crystal, symmetry, system, method, remark, result
clean Rh(111), -, "band of the C-C stretch of CH3 bonded to C (one mode per cell) at the reacting site before the step Et* + H* → C2H6 (earlier: C2H6 dissociates at a bond to H), 1.0 nm² per periodic cell", r2SCAN+rVV10, not checked against measurements, infrared band strength per cell for out-of-plane polarisation 0.3 km/mol
amorphous In-Ga-Zn oxide (In:Ga:Zn = 2:3:1), -, "O atom (bonded to 3 In and 1 Zn; 3.20 Å from the defect) at an O vacancy with one H 2.5 Å away (charge -1; as H on metal; the missing O was bonded to 2 In, 1 Ga and 1 Zn; the metals nearest to the vacant site are In at 1.6 Å, Ga at 1.7 Å, Zn at 2.3 Å, In at 2.6 Å and In at 3.5 Å)", r2SCAN meta-GGA, "not checked against measurements; a learned potential made the glass; metals trap two of the electrons, and in HSE06 such forms are almost never as stable as charge +1; without the cell's charged background, about 0.2 eV higher per unit of positive charge; with the core hole its sign may differ", "O 1s BE shift (initial state only) vs. mean O BE of the defect-free film -0.24 eV; O 1s binding energy shift in the initial-state approximation, relative to the same atom without the defect -0.03 eV"
C1 Hf1, "Fm-3m, no. 225", substitutional Ge impurity at the Hf site, r2SCAN meta-GGA, not checked against measurements, "Ge impurity formation energy, referenced to bulk Ge and bulk Hf 6.91 eV"
(101) surface of α-cristobalite SiO2 with 4.9 Q³ silanols/nm², -, "band of the Si-O stretch of OH bonded to Hf and Si (one mode per cell) at the reacting site after the step O-HfI3* + H2O → O-HfI2(OH)* + HI (earlier: HfI4 binds at O-H and loses I as HI), 1.6 nm² per periodic cell", DFT (PBEsol), "such values missed their lab check in r2SCAN+rVV10; the product may have lower forms; less sure, as it couples to atoms that were held", harm. freq. 799 cm-1
interstitial H near the interface of amorphous Al2O3 on ZnO(11-20), -, "2.7 Å into the amorphous Al2O3 from interface 1, bonded to 1 O at charge +1, bonded to 2 Al at charge -1, Fermi level at the VBM of ZnO, against H2 molecules", r2SCAN meta-GGA, one site in one model; not converged with the cell's size; not checked against measurements, "ΔE_f, charge state +1 -2.65 eV; ΔE_f, charge state 0 2.40 eV"
zinc blende GaAs, "F-43m, no. 216", "diffusion of interstitial Ni, path: the lowest for long-range travel, charge 0", DFT (PBEsol), the same calculation in r2SCAN missed its lab check, lowest eigenvalue of the saddle-point elastic dipole tensor relative to the orientation-averaged ground state (positive for lattice expansion) -2.3 eV; intermediate principal value of the saddle-point elastic dipole tensor relative to the orientation-averaged ground state (positive = expansive) -2.2 eV; largest principal value of the saddle-point elastic dipole tensor relative to the orientationally averaged ground-state dipole tensor (positive for lattice expansion) 1.3 eV
Al-substituting Zn at the [001] symmetric tilt Σ5 (310) grain boundary in CsCl-type RhAl, -, "site of lowest segregation energy, one solute atom per 0.84 nm²", r2SCAN meta-GGA, -, distance from the Zn solute to the nearest Al atom 2.50 Å; distance from the Zn solute to the nearest Rh atom 2.56 Å; Voronoi cell volume of the Zn solute 14.4 Å³
low-density amorphous InGaZnO4 (mass density 5.24 g/cm³) containing an O_i defect, -, -, r2SCAN meta-GGA, a learned potential made the glass; not checked against measurements; it may sooner change its charge at most sites; a lower hop is often missed, "standard deviation over sites of the lowest single-hop barrier (charge 0, the O-O bond passes to another pair of O) 0.26 eV"
TS for inward diffusion of S at Ru(0001), -, "1.7 S/nm², most stable surface site ↔ most stable subsurface site at 2.15–4.3 Å depth", rev-vdW-DF2, the saddle leads to a state with a displaced host atom, "lower frequency of the two S modes orthogonal to the reaction coordinate in a rigid host 440 cm-1; S vibrational frequency (higher of two transverse modes, frozen lattice) 457 cm-1"
ZnO, P63mc, "Zn vacancy at the perfect basal screw dislocation, Burgers vector 1/3⟨11-20⟩, line along ⟨11-20⟩, core structure: shuffle set, in the middle of a six-membered ring, one defect per 12.9 Å of line", HSE06 on r2SCAN geometries, the same calculation in r2SCAN missed its lab check in Si, binding energy to the dislocation in charge state -2 (positive = attractive) 1.00 eV; binding energy to the dislocation in charge state 0 (positive = attractive) 1.22 eV; binding energy to the dislocation in charge state -1 (positive = attractive) 1.04 eV
gas-phase reaction Hf(MeCp)2(CH3)2 + SiH(NH2)3 → HfH(MeCp)(CH3)2 + Si(NH2)3(cyclo[C(CH3)CHCHCHCH]), -, second reactant: a molecular model of a hydride on nitride; surface modeled: silicon nitride, ωB97M-V//ωB97X-D3(BJ), "another of the model's groups binds in the highest saddle, which may lie too low", Eckart transmission coefficient for the highest-energy transition state at 100 °C 1; Eckart transmission coefficient for the highest-energy transition state at 200 °C 1; Eckart transmission coefficient for the highest-energy transition state at 300 °C 1; Eckart transmission coefficient for the highest-energy transition state at 400 °C 1
"TiO2/HfO2 superlattice (rutile phase, (100) stacking)", -, "P2/m phase, 7/1 cation-layer periodicity, no external stress", r2SCAN+rVV10, not checked against measurements; the rutile cell can't hold a distortion that may lower it, average bond length at the Ti sites 1.960 Å; shortest bond distance involving titanium 1.950 Å; effective number of neighbours coordinating titanium 6; max. Ti displacement from ideal site 0.12 Å; average bond length at the Hf sites 2.054 Å; shortest bond distance involving hafnium 2.038 Å
Hf1 O4 Si1, "I4_1/amd, no. 141", "substitutional Mg impurity at the Si site, under the most favourable growth conditions for the dopant, Δμ_Mg = -5.03 eV and Δμ_Si = -7.1 eV relative to the elemental phases", r2SCAN with HSE06 band edges + a polaron self-interaction correction, not converged with the cell's size; not checked against measurements, "defect formation energy ΔH_D,q (q = -1, E_F = E_V) 6.54 eV"
Cu-for-Al substitution at the coincidence-type interphase boundary between (110)-oriented RuAl and (0001)-oriented Ti, -, "area per solute 1.26 nm², surface cell ratio 10:18, relative rotation 5.3°, residual Ti strain -2.2% / -4.2%", RPBE, "not checked against measurements; an idealized interface, with no sites tried inside the Ti; a lower structure may exist; a lower, rearranged form isn't counted", "E_seg,min (from a substitutional site in bulk RuAl, negative if bound) -0.59 eV"
"gallium zinc oxide (amorphous, 1 Ga per 1 Zn)", -, "O atom (bonded to 1 Ga and 3 Zn; 3.68 Å from the defect) at an O vacancy (charge +2; the missing O was bonded to 2 Ga and 2 Zn; nearest metals Ga at 1.8 Å, Ga at 2.0 Å, Zn at 2.1 Å, Zn at 2.6 Å and Zn at 3.4 Å)", LAK on r2SCAN geometries, such values missed their lab check; a learned potential made the glass, C_Q(¹⁷O) -3.06 MHz
polar orthorhombic (Pca21) HfO2 with Sc on 6.25% of the cation sites and V on 6.25% of the cation sites, -, "stress-free, one quasi-random Hf28Sc2V2O64 cell", r2SCAN meta-GGA, not checked against measurements, orientationally averaged ε_∞ 4.92
dissociation of adsorbed CH3CH2I into adsorbed CH2CH2I and H on CO-precovered Mo(110) (10.7 CO per nm²), -, slab cell with a surface area of 1.12 nm², harmonic transition-state theory on RPBE//rev-vdW-DF2, "the barrier may be too high, as the path starts above the reactants' lowest state; further bonds break past the saddle; the reactant is unbound in this method, so this means little", base-10 logarithm of the forward reaction rate constant in s⁻¹ at 200 °C -7.1; base-10 logarithm of the forward reaction rate constant in s⁻¹ at 300 °C -3.9; base-10 logarithm of the forward reaction rate constant in s⁻¹ at 400 °C -1.6
the reaction SiH2I2* → SiH2I* + I* on Si-terminated IrSi(011) (axes b < a < c) precovered with 4.4 PF3 per nm², -, 1.57 nm² cell, rev-vdW-DF2, this method missed its lab check on clean surfaces' barriers; it binds differently on the clean surface; the clean surface's value is doubtful, "transition-state destabilization relative to the clean surface, both energies referenced to the gas (positive = less stable) 1.41 eV"
bare InP(110), -, "etch step *In + *PH2 + HBr(g) → *In-Br + PH3(g) (HBr turning PH2 into PH3; once the site has reacted with 2 HBr), 1.47 nm² cell", r2SCAN+rVV10, the reference surface relaxed to a lower form, net Bader charge on the reacting P atom at the saddle point 0.69 e; net Bader charge on the reacting Br atom at the saddle point -0.12 e; net Bader charge on the reacting H atom at the saddle point 0.14 e
BaTiO3-based perovskite alloy with 1 Sc on the Ti sublattice and 1 F on the O sublattice per 8 formula units, -, "energetically most favorable arrangement found, stress-free monoclinic cell (Cm)", r2SCAN+rVV10, not checked against measurements, average bond length at the Ba sites 2.844 Å; shortest bond distance involving barium 2.757 Å; effective number of neighbours coordinating barium 11.9; max. Ba displacement from ideal site 0.13 Å; average bond length at the Ti sites 1.944 Å; shortest bond distance involving titanium 1.811 Å
gaseous Mo(acac)3⁺, -, "triplet, cation of: tris(acetylacetonato)molybdenum", ωB97X-D3(BJ), -, ZPE 9.300 eV
vapor-phase conversion of PtCl2(CO)2 and SiF4 into PtClF(CO)2 and SiClF3 by exchange of ligands, -, -, ωB97X-D3(BJ), -, activation entropy at 298 K and 1 bar relative to the separated reactants on the singlet surface -168.3 J/(mol K); ZPE(TS) − ΣZPE(isolated reactants) for the singlet path 1.4 kJ mol⁻¹
4H-SiC, -, "H in an interstitial position complexed with a substitutional Ti impurity at the Si site, 4H polytype, charge 0, spin 1/2, on the quasi-cubic site of Si, about Cs symmetry, nucleus: C with 4 Si at 1.89 to 1.91 Å, 5.15 Å from the atom with the most spin", HSE06 hybrid DFT, this charge is never the stable one, A_iso(¹³C) 8.39 MHz; axial component b of the carbon-13 hyperfine tensor (A∥ = a + 2b) 1.03 MHz; net spin within the atom's Voronoi cell 0.010 electrons; atomic s spin population ρ_s (PAW sphere) 0.001 electrons; net p-electron spin within the atom's projector augmented-wave sphere 0.005 electrons
gas-phase reaction Hf(N(CH3)2)3Cp + cyclo[OSiH2OSiH2] → Hf(OSiH2OSiH2(cyclo[CHCHCHCHCH]))(N(CH3)2)3, -, second reactant: a molecular model of a siloxane ring of two Si; surface modeled: silica, ωB97X-D3(BJ), -, "length of the reacting Hf–C bond in the first reactant 2.51 Å; Mayer bond order of the first reactant's reacting hafnium–carbon bond 1.60; Hf partial charge in the first reactant (Hirshfeld scheme) 0.63 e; R_Si–O (reacting bond in reactant 2) 1.68 Å; Si-O Mayer BO (reacting bond, reactant 2) 1.06; partial atomic charge (Hirshfeld) on the reacting silicon of the second reactant 0.5 e"
cubic Y2O3, "Ia-3, no. 206", "substitutional F impurity at the O site complexed with a substitutional Ca impurity at the Y site, charge +1, spin 1/2, on the Y site with 6 O at a mean 2.28 Å, about C1 symmetry, nucleus: F with 3 Y at 2.34 to 2.47 Å and 1 Ca at 2.43 Å, part of the defect, 3.65 Å from the atom with the most spin", PBEsol on HSE06 geometries, in a test radical the isotropic part was over 25% off the all-electron value, ¹⁹F isotropic hfc constant -0.69 MHz; anisotropic ¹⁹F hyperfine constant b (A∥ = a + 2b) 0.69 MHz
Al1 Ir1, "Pm-3m, no. 221", "nitrogen atoms inserted at random interstitial positions, concentration of 11.8 per 100 lattice sites, starting from the MLIP-selected site", LDA on PBEsol geometries, the interstitials may not be on their most stable site; many interstitials left their starting site, ΔE per interstitial on starting from the DFT-chosen site rather than the original one 0.03 eV
"Si(100)-(2×1), with one H on each dimer atom", -, "band of the antisymmetric C-H stretch of CH3 bonded to N (mixed with the antisymmetric C-H stretch of CH3 bonded to C; the higher in wavenumber of 2 such; 2 modes per cell) at the reacting site after the step Si-H* + Mo(NtBu)2(NMe2)2 → Si-Mo(NtBu)2(NMe2)* + HNMe2, 1.2 nm² cell", rev-vdW-DF2, not checked against measurements; the product may have lower forms, infrared band strength per cell for out-of-plane polarisation 2.2 km/mol
"indium zinc oxide (amorphous, 1 In per 5 Zn)", -, "O atom (neighbours Zn at 1.98 Å (which has 4 O), Zn at 1.98 Å (4 O), In at 2.18 Å (6 O), In at 2.18 Å (6 O)), undefected host, quenched structure no. 3, broadening width 1 eV, energies corrected to reproduce the experimental peak in ZnO", r2SCAN with a full core hole, not checked against measurements; a learned potential made the glass, "O K-edge XANES peak height (absolute cross section, peak 1 of 3) 1.33 Mb; O K-edge XANES peak height (absolute cross section, 2nd of 3 peaks) 0.64 Mb; σ_peak (O K-edge XAS, peak 3 of 3) 0.70 Mb"
cubic In2O3, -, "substitutional Se impurity at the O site, net charge +4, off-centre Se in the optimised geometry, akin to an interstitial with an adjacent vacancy, scattering by mobile carriers omitted", PBEsol (partly with r2SCAN force constants) + T-matrix and Boltzmann transport, the same calculation in r2SCAN missed its lab check on dopants that give free carriers; the defect's scattering is probably a little low, defect concentration at which κ_latt(300 K) is 10% below its defect-free value 7.6e+18 cm^-3; defect concentration at which κ_latt(300 K) is 50% below its defect-free value 1.4e+20 cm^-3
Cu(C2H5) on Al/Cu-terminated θ-CuAl2(101), -, -, RPBE//rev-vdW-DF2, the same calculation in rev-vdW-DF2 missed its lab check, "E_form (ref. Cu(s), CH4(g), H2(g)) 1.72 eV"
"TiBr4* dissociation to TiBr3* + Br* over H-precovered (17.6 nm⁻²), Si-terminated C54-TiSi2(111)", -, slab cell with a surface area of 1.36 nm², rev-vdW-DF2, the layer has a lower arrangement that the search missed; the surface itself rearranges; the search may have missed a lower arrangement of the layer; may include a further rebuilding of the surface, "Ti-Br bond length in the transition state (breaking bond) 2.82 Å; magnitude of the TS imaginary frequency with the slab atoms held fixed 12 cm-1; transition-state net Bader charge of the adsorbate -0.32 e; ZPE correction to E_a,fwd -0.01 eV"
"Si2H6 on MnP-type RhSi(011) (axes b < a < c), Si termination, precovered with 12.6 Si per nm²", -, slab cell with a surface area of 1.58 nm², rev-vdW-DF2, this method missed its lab check on clean surfaces; the search may have missed a lower arrangement of the layer, ΔE_ads (negative for stable adsorption) -0.44 eV